Calculated properties

Q: What does r²SCAN+rVV10 give for Hf2NiSi2 (C2/m)?
A: The calculated band gap is 0.00 eV.